Calculated properties

compound, system, functional, remark, bond length averaged over the stretching bonds [angstrom]
α-cristobalite SiO2(101) with 4.9 single silanols per nm², "band of the O-H stretch of OH bonded to Si (2 modes per cell) at the reacting site after the step O-SiMe3* + WF6 → O-WF5* + SiMe3F (earlier: SiMe3(NMe2) binds at O-H and loses NMe2 as HNMe2), 1.6 nm² cell", DFT (PBEsol), the product may have lower forms, 0.972